Computed values

1. removal of one neutral chlorine atom from gaseous GaCl(PH3)⁻ to leave Ga(PH3)⁻: ωB97M-V//ωB97X-D3(BJ) (remark: not checked against measurements) dissociation energy D_0 4.67 eV
2. gas-phase unimolecular decomposition of the MnCl(CO)3 cation to the MnCl(CO)2 cation and neutral CO: ωB97M-V//ωB97X-D3(BJ) (remark: not checked against measurements; far from the other functionals) dissociation energy D_0 0.74 eV
3. gas-phase dissociation TiCl3(NEt2)⁻ → TiCl2(NEt2)⁻ + Cl: ωB97M-V//ωB97X-D3(BJ) (remark: not checked against measurements) dissociation energy D_0 4.94 eV
4. the gas-phase dissociation Ru(dmbd)(CO)2⁺ → Ru(dmbd)(CO)⁺ + CO, dmbd: 2,3-dimethylbutadiene: ωB97M-V//ωB97X-D3(BJ) (remark: not checked against measurements; far from the other functionals) dissociation energy D_0 1.66 eV
5. dissociation of gaseous RuI2(CO)⁺ into RuI(CO) and I⁺: ωB97M-V//ωB97X-D3(BJ) (remark: not checked against measurements; includes a large, rough spin-orbit shift; a ground state's spin is unsure) dissociation energy D_0 3.90 eV
6. gas-phase dissociation ZnMe(O2CH)⁺ → Zn(O2CH) + CH3⁺: ωB97M-V//ωB97X-D3(BJ) (remark: not checked against measurements) dissociation energy D_0 3.06 eV
7. loss of a neutral N atom from gaseous PN⁻ to give P⁻, parent molecule: phosphorus mononitride: ωB97M-V//ωB97X-D3(BJ) (remark: not checked against measurements) dissociation energy D_0 5.63 eV
8. gas-phase dissociation AlF3(CO)⁺ (in loosely held pieces) → AlF3⁺ + CO: ωB97M-V//ωB97X-D3(BJ) (remark: not checked against measurements; unsure, as CCSD(T) disagrees; DFT may falsely share the charge between the ion's pieces) dissociation energy D_0 1.88 eV
9. gas-phase dissociation AlH(OMe)⁺ → AlH⁺ + OCH3: ωB97M-V//ωB97X-D3(BJ) (remark: not checked against measurements) dissociation energy D_0 4.73 eV
10. gas-phase fragmentation of the SnOI⁻ anion to I⁻ and neutral SnO: ωB97M-V//ωB97X-D3(BJ) (remark: not checked against measurements) dissociation energy D_0 1.12 eV
11. removal of one neutral chlorine atom from gaseous YCl2(SH)⁻ to leave YCl(SH)⁻: ωB97M-V//ωB97X-D3(BJ) (remark: not checked against measurements) dissociation energy D_0 5.22 eV
12. the gas-phase dissociation VOBr3⁻ → VOBr2 + Br⁻: ωB97M-V//ωB97X-D3(BJ) (remark: not checked against measurements; unsure, as CCSD(T) disagrees) dissociation energy D_0 2.98 eV
13. gas-phase unimolecular decomposition of the CoI(CO) cation to the CoI cation and neutral CO: ωB97M-V//ωB97X-D3(BJ) (remark: not checked against measurements; a ground state's spin is unsure) dissociation energy D_0 1.47 eV
14. gas-phase reaction ReO2(NH2)⁻ → ReO2⁻ + NH2: ωB97M-V//ωB97X-D3(BJ) (remark: not checked against measurements) dissociation energy D_0 3.73 eV
15. gas-phase dissociation Se(SiMe3)2⁺ → Se(SiMe3)⁺ + SiMe3: ωB97M-V//ωB97X-D3(BJ) (remark: not checked against measurements) dissociation energy D_0 4.19 eV
16. gas-phase dissociation phenol⁺ → Ph⁺ + OH: ωB97M-V//ωB97X-D3(BJ) (remark: not checked against measurements) dissociation energy D_0 4.55 eV
17. OAc⁻ loss from GeCl3(OAc)⁻ to form GeCl3 in the gas phase: ωB97M-V//ωB97X-D3(BJ) (remark: not checked against measurements) dissociation energy D_0 2.41 eV
18. gas-phase dissociation RuMe2⁺ → RuMe + CH3⁺: ωB97M-V//ωB97X-D3(BJ) (remark: not checked against measurements) dissociation energy D_0 4.65 eV
19. gas-phase unimolecular decomposition of the FeCl(CO)4 cation to the FeCl(CO)3 cation and neutral CO: ωB97M-V//ωB97X-D3(BJ) (remark: not checked against measurements; far from the other functionals; a ground state's spin is unsure) dissociation energy D_0 0.34 eV
20. fragmentation of gaseous C2HCl3⁺ to CCl2CCl⁺ and a neutral H atom, parent molecule: trichloroethylene: ωB97M-V//ωB97X-D3(BJ) (remark: not checked against measurements) dissociation energy D_0 4.20 eV
21. gas-phase reaction Mg(NCO)2⁻ → Mg(NCO)⁻ + NCO: ωB97M-V//ωB97X-D3(BJ) (remark: not checked against measurements) dissociation energy D_0 4.23 eV
22. the gas-phase dissociation triaz⁺ → (CH3)2CHNNNC(CH3)2 + H⁺, parent molecule: the neutral radical of the 1,3-diisopropyltriazenido ligand: ωB97M-V//ωB97X-D3(BJ) (remark: not checked against measurements) dissociation energy D_0 8.33 eV
23. gas-phase dissociation GeH2MeCl⁺ → GeH2Me⁺ + Cl: ωB97M-V//ωB97X-D3(BJ) (remark: not checked against measurements) dissociation energy D_0 1.29 eV
24. removal of one neutral oxygen atom from gaseous WO2I2⁻ to leave WOI2⁻: ωB97M-V//ωB97X-D3(BJ) (remark: not checked against measurements) dissociation energy D_0 7.22 eV